DFT-r2SCAN run on Hf2Zr2P4ICl3, sheet (remark: doubtful) finished: ionization energy = 5.86 eV
HSE06@PBE run on NaYS₂ (11-20) (R-3m, No. 166), 9.8 Å film finished: ionization energy = 5.39 eV
DFT-PBEsol run on orthorhombic OsB₂ (100) (Pmmn, No. 59), 4.3 Å film finished: electronic density of states near the Fermi level (within about 0.2 eV) = 0.409 states/eV per atom
PET-OMat-S (machine-learned potential) run on MgZn4Te5 (R3m) finished: E_form = -0.55 eV per atom
MEAM (force field) run on face-centered cubic Co (311), 13.8 Å film finished: surface formation energy = 2.29 J/m²; vs lab value: Co (Fm-3m): mean surface energy = 1.95 J/m² (solid-vapour, near melting point)
DFT-PBE run on ZrCoBi (110) (F-43m, No. 216), 11.0 Å film finished: surface formation energy = 1.45 J/m²
DFT-PBEsol run on Sn₃Te₂ (010) (P2₁/m, No. 11), 6.0 Å film (remark: doubtful: it includes the strain energy of another functional's geometry) finished: surface formation energy = 0.32 J/m²
DFT-PBE run on HfZrCN (010) (P2₁/m, No. 11), 8.1 Å film finished: vacuum work function = 3.20 eV
DFT-r2SCAN run on Ga5ScN6 (R3), neutral N interstitial, 24-atom cell finished: maximum host-atom displacement Δr_max = 0.594 Å
optB88-vdW run on Hf₃ZrO₈ (I-42m, No. 121), neutral zirconium interstitial (Zrᵢ), 24-atom cell, from the pure elements (remark: doubtful: it includes the strain energy of another functional's geometry) finished: formation energy E_f = 4.10 eV
HSE06@PBE run on MgO (Fm-3m), (110) surface, 7.4 Å film finished: calculated Eg = 3.53 eV; vs lab value: bulk MgO (rock-salt, Fm-3m): band gap = 8.0 eV (approximate value)
HSE06@PBE run on GeSiO₄ (Cmmm, No. 65) finished: calculated Eg = 5.04 eV
DFT-PBE run on LaBiAl2O6 (I-42m) finished: electron effective mass m* = 0.31 m₀
DFT-HSE06 run on BaSnPCl, atomically thin sheet (remark: doubtful) finished: E_vac − E_CBM = 3.44 eV
DFT-PBEsol run on GeSi₇ (R3, No. 146), antimony at the germanium position (Sb_Ge), 1 in 4 finished: cell parameter a = 9.448 Å, c lattice constant = 5.753 Å, avg. dopant–NN distance (4 neighbors) = 2.608 Å, volumetric strain based on volume per atom = 1.294 %
DFT-PBE run on HfNbCN (P3m1), neutral C vacancy, 36-atom cell, from the pure elements finished: formation energy E_f = 1.71 eV
vdW-DF-cx run on BaGeF₆ (11-20) (R-3m, No. 166), 11.2 Å film finished: ionization energy = 9.07 eV
DFT-PBEsol run on VSi₂, slab cut parallel to the (0001) plane, about 10 Å thick, with Ta for the outermost V (remark: doubtful) finished: electronic density of states near the Fermi level (within about 0.2 eV) = 0.690 states/eV per atom
DFT (LDA) run on Ag9GaSn2 (P-3m1) finished: electronic density of states near the Fermi level (within about 0.4 eV) = 0.318 states/eV per atom
DFT-PBE run on CrPtTe2 (P-3m1), (11-20) surface, 8.4 Å film (remark: doubtful: it includes the strain energy of another functional's geometry) finished: surface formation energy = 0.34 J/m²
DFT-PBEsol run on ZnPt (001) (P2₁3, No. 198), 7.3 Å film finished: surface formation energy = 1.49 J/m²
RPBE run on HfSnSe₄ (P2/m, No. 10) finished: electronic density of states near the Fermi level (within about 0.2 eV) = 0.209 states/eV per atom
PW91 run on TeO₂, slab cut parallel to the (001) plane, about 9 Å thick finished: E_vac − E_CBM = 2.88 eV
SCAN run on Li₂RhGa (F-43m, No. 216) finished: electronic density of states near the Fermi level (within about 0.4 eV) = 0.312 states/eV per atom